Calculated properties

DFT-PBEsol gives Lu2O2S [P6_3/mmc, hexagonal] a min. optical phonon freq. at Γ (imag. as negative) of 55.76 cm-1, an orientationally averaged electronic relative permittivity εr,∞ of 5.433, a lattice thermal conductivity at 300 K, averaged over x, y and z of 15.72 W/(m·K), a 300 K lattice thermal conductivity (LTC) transverse to the c axis of 17.74 W/(m·K), a lattice thermal conductivity parallel to c (300 K) of 11.66 W/(m·K) and a Tr(κL)/3 at 300 K with zero isotopic mass variance of 15.76 W/(m·K).